Calculated properties

compound	space group	case	method	remark	result	expt.
Ba4SiGe3	Cm	-	DFT-HSE06	-	volume per atom 32.7 A^3/atom	-
FeCo4Ni2	R3m	biaxial ε_∥ = -0.5%, (0001) plane	SevenNet-0 (machine-learned potential)	-	volume per atom 10.3 A^3/atom	-
K2ScTlBr6	R3	on the lattice of K2ScTlCl6	DFT-HSE06	-	calculated E_g^dir 4.025 eV	-
CS14	R-3m	-	DFT (LDA)	-	effective mass of electrons 0.68 m0	-
Sc6CoNi	Cmmm	-	PET-OMat-S (machine-learned potential)	-	volume per atom 20.3 A^3/atom	-
HfNiGe2	Pmn21	+3% biaxial strain in the (100) plane	DFT-r2SCAN	-	volume per atom 16.6 A^3/atom	-
Mg3IrAu2	P4/mmm	-	LAK	-	DOS near E_F (about ±0.2 eV) 0.257 states/eV per atom	-
cubic SrTiO3	Pm-3m	+3% shear strain between [001] and [110]	DFT-r2SCAN	-	calculated band-gap energy 2.18 eV	unstrained SrTiO3 (cubic perovskite, Pm-3m): band gap 3.2 eV
Sn4Ge2Se3Te3	P2/m	biaxial ε_∥ = +1%, (001) plane	DFT-r2SCAN	-	maximum first-shell bond length around tin 3.176 Å; lattice strain Δd/d_0 of the (001) planes -0.903 %	-
Mo4GaGeC2	P-6m2	-	DFT-r2SCAN	-	volume per atom 13.3 A^3/atom	-
B2Cl3I3	P-6	at 1.5 GPa	r2SCAN+D3(BJ)	-	volume per atom 30.0 A^3/atom	-
V2Re2S3Te5	P3m1	-	DFT-HSE06	doubtful: it includes the strain energy of another functional's geometry	formation energy per atom -0.28 eV atom⁻¹	-